| Compound | Symmetry | System | Functional | Magnetic moment [Bohr magnetons per atom] |
|---|---|---|---|---|
| Rh2NiAl | Fm-3m | (110) surface, 6.2 Å film | LDA | 0.2 |